Simulation summary

According to DFT-r2SCAN, Hf5Ru8In5 (Cmmm) has a B0 of 157 GPa. According to DFT-r2SCAN, HfTa3PbB4 (Immm) has a magnetic moment of 0.00 μ_B/atom. According to r²SCAN+U, Ba2Sr3V3O13 (P-1) has a mean atomic volume of 16.0 Å³/atom. According to DFT-r2SCAN, Li2NaSb (Fm-3m, No. 225) has a modulus of rigidity of 25 GPa and a modulus of elasticity in tension of 60 GPa. According to r²SCAN+D4, Te2W (R3m, No. 160) has a mean atomic volume of 26.1 Å³/atom. At the DFT-r2SCAN level, NbP (P-6m2) shows a modulus of rigidity of 119 GPa and a modulus of elasticity in tension of 296 GPa. At the r²SCAN+rVV10 level, Al3CoMg2O8 (R-3m, No. 166) shows a formation energy per atom of -2.97 eV/atom. At the r²SCAN+rVV10 level, Ni3Sb4Th3 (I-43d, No. 220) shows a B0 of 116 GPa.